Computed values

1. gaseous Rh(Me-amd)(C2H4)⁺, doublet, cation of: (N,N'-dimethylacetamidinato)(ethylene)rhodium: ωB97X-D3(BJ) distance from the Rh centre to the nearest ligand N atom 1.863 angstrom, largest Rh–N separation between centre and ligand 2.078 angstrom, Rh–C interatomic distance (central atom to ligand) 2.161 angstrom, smallest C2H4-Rh-N angle 105 degrees, largest C2H4-Rh-N angle 170 degrees, ∠N–Rh–N 66 degrees
2. gaseous Rh(Me-amd)(CO)⁺, doublet, cation of: carbonyl(N,N'-dimethylacetamidinato)rhodium: ωB97X-D3(BJ) distance from the Rh centre to the nearest ligand N atom 1.876 angstrom, largest Rh–N separation between centre and ligand 2.058 angstrom, Rh–C interatomic distance (central atom to ligand) 1.933 angstrom, minimum C-Rh-N angle 101 degrees, max. bond angle C-Rh-N 167 degrees, ∠N–Rh–N 66 degrees